Computed values

Compound; Symmetry; System; lab value; Theory; Result
PbFCl-type BaFCl(100) surface; -; 8.7 Å thick film; -; r²SCAN; computed smallest direct gap 5.894 eV
wurtzite gallium(III) nitride; -; neutral interstitial Cu atom, 36-atom simulation cell; undoped GaN (P63mc): band gap = 3.39 eV (bulk); PBE+D3(BJ); "computed widest gap near the Fermi level 1.573 eV; computed gap between filled and empty levels 0.000 eV"
Pb2SSe(11-20) surface; R-3m; 8.6 Å thick film; -; GGA-PBE; surface energy 0.24 J/m²
γ-InSe; R3m; S substituting for Se (site 1 of 2), 1 in 14; -; MACE-MPA-0+D3(BJ) (machine-learned potential); substitution energy -0.19 eV
NbWSi4; Cmmm; -; -; GGA-PBE; energy of formation -0.41 eV per atom
scotlandite (lead(II) sulfite); -; (010) facet, 8.1 Å thick film; -; LDA; electron affinity 3.65 eV
MnGaGe(100) surface; P4/nmm; 3.9 Å thick film; -; GGA-PBE; net moment 1.07 μB per atom
TiNbAl6; C2/m; Zn-for-Al substitution (next to 8 Al, 1 Nb and 3 Ti), 1/18 substitution; -; GGA-PBEsol; "lattice constant a 9.404 Å; lattice constant b 3.803 Å; lattice constant c 7.617 Å; mean distance from the doped site to its 12 nearest neighbours 2.792 Å; change in volume per atom -0.324 %"
rock salt lutetium monosulfide(110) surface; -; 9.4 Å thick film; -; GGA-PBEsol; density of states within about 0.2 eV of the Fermi level 0.691 states/eV per atom
Sc2YInO6; R3; -; -; SevenNet-l3i5 (machine-learned potential); energy of formation -3.02 eV per atom
RuGeS(100) surface; Pmn2_1; 5.9 Å thick film; -; PET-OMat-S (machine-learned potential); surface energy 1.23 J/m²
HfZrN2; P4/mmm; Mo-for-Zr substitution, 1/8 substitution; -; GGA-PBE; density of states within about 0.4 eV of the Fermi level 0.322 states/eV per atom
ZrO2 (zirconium dioxide); P4_2/nmc; (100) facet, 10.8 Å thick film; ZrO2 (tetragonal, P42/nmc): smallest direct gap = 5.87 eV (film, nanostructure, 5 nm layers in Al2O3 nanolaminate, Al2O3 absorption subtracted, optical transmission and reflection); HSE06@PBE; computed smallest direct gap 5.439 eV
β-HgS; F-43m; -; HgS (phase not stated): bulk modulus = 68.6 GPa; PET-OMat-S+D3(BJ) (machine-learned potential); bulk modulus 56 GPa
La2YAlO6; R-3; N-for-O substitution, 16.7% N-doped; -; GGA-PBE; "lattice constant a 5.859 Å; lattice constant c 13.87 Å; mean distance from the doped site to its nearest neighbour 2.029 Å; change in volume per atom 1.821 %"
CsKAgInCl6; F-43m; -; -; GGA-PBEsol; volume 27.4 Å³ per atom
phenacite-type germanium(IV) nitride; -; -; -; WC; computed band gap 2.14 eV
TiGeO4; Pmn21; (100) surface, 4.4 Å film; -; GGA-PBE; computed smallest direct gap 0.978 eV
Al2NP(11-20) surface; R3m; 8.6 Å thick film; -; HSE06+D3(BJ); ionization potential 5.43 eV
InGaN2(11-20) surface; R3m; 6.7 Å thick film; -; GGA-PBEsol; ionization potential 5.43 eV
NiAs-type vanadium phosphide(10-10) surface; P6_3/mmc; 10.9 Å thick film; -; MS2; density of states within about 0.2 eV of the Fermi level 0.901 states/eV per atom
3C-silicon carbide; -; -; a = 4.36 Å (β (cubic)); GGA-PBEsol; lattice constant a 4.356 Å
anticotunnite sodium sulphide(001) surface; -; 12.5 Å thick film; -; GGA-PBEsol; surface energy 0.41 J/m²
alpha-Ti; P63/mmc; (0001) surface, 6.9 Å film; bulk Ti (P63/mmc): band gap = 0 eV (a metal, no gap); r²SCAN; computed band gap 0.00 eV